According to r2SCAN, cubic Ba4Fe3TiO12 (Im-3) has a largest local moment of 3.05 μB, a saturation magnetic polarisation J_s of 0.56 T and an energy by which FM order is favored over the best competing order of 10.4 meV per magnetic atom.
At the r2SCAN+U level, FeClF2 (I41/amd) shows a largest local moment of 3.99 μB, a saturation magnetic polarisation J_s of 0.00 T and an energy by which FM order is favored over the best competing order of -102 meV per magnetic atom.
According to r2SCAN+rVV10, trigonal Li3Mn2ZnAs3 (P3m1) has a largest local moment of 4.13 μB, a saturation magnetic polarisation J_s of 0.00 T and an energy by which FM order is favored over the best competing order of -166 meV per magnetic atom.
At the r2SCAN level, LaFeNi8Ga4 (I4/mcm) shows a largest local moment of 2.86 μB, a saturation magnetic polarisation J_s of 0.00 T, an absolute DOS spin polarization at E_F of 0.0 % and an energy by which FM order is favored over the best competing order of -63 meV per magnetic atom.